Calculated properties

formula & symmetry & case & theory & volume [Å³ per atom] \\
\hline
cubic titanium trialuminide & - & - & TM & 15.3 \\
lithium hexafluoroarsenate & C2/m & - & r2SCAN & 12.2 \\
CdZn5STe2Se3 & Cm & - & r2SCAN & 25.0 \\
ZrSn$_{2}$S$_{4}$Se$_{2}$ & Cm & +1.5% biaxial strain in the (010) plane & rVV10 & 25.5 \\
RuAl$_{2}$ & I4/mmm & - & PBEsol & 13.7 \\
Ti$_{5}$Co & P4/mmm & - & EAM (force field) & 16.6 \\
RbAgCaH$_{4}$ & I4mm & - & BLYP & 20.0 \\
Nb$_{5}$Ga & P2/m & -0.75% uniaxial strain along [100] & MACE-MPA-0 (machine-learned potential) & 17.6 \\
GaAl$_{5}$P$_{5}$As & Cm & -1% biaxial strain in the (001) plane & GFN1-xTB (tight binding) & 21.3 \\
Cs$_{2}$AuAs & Cmcm & at 4 GPa & r2SCAN & 31.6 \\
CaGaAlS4 & P4/nbm & - & PET-MAD-S 1.6 (machine-learned potential) & 22.2 \\
Bi$_{2}$VSbO$_{8}$ & I$\bar{4}$ & at 5 GPa & HSE06 & 12.7 \\
ScAgCuIn & F$\bar{4}$3m & - & PBEsol & 17.3 \\
FeNi$_{2}$MgN & P4/mmm & - & LDA & 10.4 \\
Ba$_{2}$Cd$_{2}$O$_{2}$SeTe & P3m1 & - & PBEsol & 25.9 \\
Cd$_{5}$HgSe$_{4}$Te$_{2}$ & P3m1 & - & rev-vdW-DF2 & 32.1 \\